Computed values

SiO2 (silicon(IV) oxide) [Ia-3d] (biaxial ε∥ = +1.5%, (111) plane) was studied in DFT-HSE06, where its computed band gap equals 7.3 eV. In the lab, unstrained SiO2 (phase not stated) shows a band gap of 9.0 eV (indirect).
Within PET-OMAD-S (machine-learned potential), La2Sn2O7 [Fd-3m] (-3% uniaxial strain along [110]) is found to have a V/N of 14 Å^3/atom.
Within rVV10, MnPd3Ni4 [I4/mmm] is found to have a V/N of 13 Å^3/atom.
TiCo2PtSi5 [P3m1] (lattice parameters set to TiCo2NiSi5 values) was studied in DFT-PBEsol, where its computed band gap equals 0.0 eV.